Computed values

According to HISS, interstitial H next to interstitial O in bixbyite In2O3 (Ia-3) (net spin 1 μB at charge 0 and 0 μB at charge -1) (remark: one charge is never the lowest (negative U); the host also self-traps holes; such barriers missed their lab check, and real ones can be far lower) has an E_b (Marcus), hole capture, q = -1 of 0.06 eV.

At the HSE06 ΔSCF on r²SCAN geometries level, an O atom (neighbours Zn at 1.98 Å (which has 4 O), Zn at 2.02 Å (4 O), In at 2.18 Å (5 O), In at 2.34 Å (5 O); 2.62 Å from the defect) at an O vacancy holding one H (charge +1; as H on metal; the missing O was bonded to 2 In and 1 Zn; nearest metals Zn at 2.0 Å, In at 2.1 Å, In at 2.5 Å, Zn at 2.8 Å and Zn at 3.2 Å) in a-InZnO (In:Zn = 1:5) (remark: not checked against measurements; a learned potential made the glass; without the cell's charged background, about 0.2 eV higher per unit of positive charge) shows an oxygen 1s core-level binding energy minus its mean value in the film without defects of -0.11 eV.

According to r²SCAN on HSE06 geometries, the F–Si complex (F_{O}–Si_{Hf}) in hafnium(IV) silicate (HfSiO4) (I4_1/amd) (charge +2, spin 1/2, about C1 symmetry, nucleus: O with 1 Si at 1.67 Å and 1 Hf at 2.15 Å, with the most spin) has a ¹⁷O NQCC of -10.0 MHz and a net unpaired spin inside the atomic Voronoi polyhedron of 0.622 electrons.

According to HSE06 on r²SCAN geometries, an O atom (bonded to 1 In and 2 Ga; 3.99 Å from the defect) (the lower in coupling of 2 such) at interstitial H (charge +1; as a hydroxyl; nearest metals Ga at 2.4 Å, Ga at 2.6 Å, Ga at 2.7 Å, In at 2.8 Å and In at 2.9 Å) in a-InGaO (In:Ga = 1:5) (remark: such values missed their lab check; a learned potential made the glass) has a NQCC C_Q for ¹⁷O of 4.65 MHz.

At the r²SCAN+rVV10 level, anatase TiO2:Mg,Ta (2 Mg and 4 Ta at Ti sites, 12-formula-unit cell) (lowest arrangement found, stress-free, space group P-1, the ideal anatase cell's axes a ≤ b) (remark: this method missed its lab check) shows a fractional soft-mode contribution to ε_ion along c of 0.17.

According to B2GP-PLYP-D3(BJ)//ωB97X-D3(BJ), the gas-phase dissociative ionization e⁻ + Ru(vtms)(CO)3 → Ru(CO)3⁺ + SiMe3(vinyl) + 2 e⁻ (vtms: vinyltrimethylsilane) (remark: not checked against measurements) has a thermodynamic energy threshold E_thr at 0 K of 9.64 eV.

According to DD-RSH-CAM, Ce at the Ge position in GeSi3 (P-4m2) (an ordered alloy) (remark: a charge may not be stable; this method missed its lab check on levels) has a ZPL energy for hole capture by the -1 charge state of 0.50 eV, a reorganisation energy λ for hole capture by a centre of charge -1 of 0.16 eV, a mean phonon energy of the q → q + 1 hole-capture transition with q = -1 of 26 meV, a Huang–Rhys factor (lower bound) for hole capture in the -1 charge state of 6.4, a classical energy barrier for hole capture by multiphonon emission at charge -1 of 0.17 eV and an emission peak energy for radiative hole capture in charge state -1 of 0.33 eV.

At the LAK on r²SCAN geometries level, a Ga atom (bonded to 5 O; 3.96 Å from the defect) at an O vacancy holding one H (charge +1; as H on metal; the missing O was bonded to 3 In and 1 Ga; nearest metals In at 2.2 Å, In at 2.2 Å, In at 2.2 Å, Ga at 2.3 Å and Ga at 4.0 Å) in amorphous In-Ga oxide (In:Ga = 2:1) (remark: such values missed their lab check; a learned potential made the glass) shows a NQCC C_Q for Ga-71 of -14.1 MHz.

At the HSE06-D3(BJ)//r²SCAN+rVV10 level, the ligand transfer F* + Sn(acac)2 → acac* + SnF(acac), which hands acac to a top Sn atom (originally bonded to 5 O and 1 F) on rutile SnO2(110) fluorinated to a coverage of 9.3 F atoms/nm² (1.29 nm² cell) (remark: not checked against measurements; a structure isn't fully relaxed; its electronic state is in doubt; sensitive to the slab's thickness) shows a pre-reaction adsorption energy, negative for a bound state of -3.52 eV.

According to LAK on r²SCAN geometries, BP (space group F-43m) doped with 6.7×10²⁰ cm⁻³ C occupying 1.56% of the P sublattice (periodic array of neutral dopants, at the undoped r2SCAN lattice, no spin-orbit coupling) (remark: not checked against measurements) has a height of the valence-band maximum (VBM) above the Fermi energy of 0.228 eV and a height of the conduction-band minimum (CBM) above the Fermi energy of 1.980 eV.

According to hybrid DFT (HSE06), the Te–vacancy complex (Te_{As}–Va_{Ga}) in gallium monoarsenide (GaAs) (charge -1, spin 1/2, about Cs symmetry, nucleus: Ga with 4 As at 2.45 to 2.48 Å, 2.45 Å from the atom with the most spin, mean of 2 alike) (remark: sensitive to the k-mesh; the isotropic part lacks core polarization) has a ⁶⁹Ga isotropic hyperfine coupling of -39.6 MHz and a b(⁶⁹Ga) (axial hf term, A∥ = a + 2b) of 6.10 MHz.

At the r²SCAN with HSE06 band edges + a hydrogenic model with r²SCAN's band mass level, B at the Mg position in MgZnO2 (Pmc2_1) (an ordered alloy) (remark: the host's gap may be too narrow; this method missed its lab check) shows a trap level E_t − E_v (+/0) of 3.78 eV and a trap depth E_c − E_t (+/0) of 0.08 eV.